Within MS1, a HfWN(11-20) slab (space group P3m1, trigonal) (4.7 Å thick film) (remark: doubtful: it includes the strain energy of another functional's geometry) is found to have a surface energy of 2.3 J/m².

Within DFT-LDA, the (110) surface of CoPt3 (space group Pmmm) (6.6 Å film) (remark: doubtful: it includes the strain energy of another functional's geometry) is found to have a surface energy of 2.2 J/m².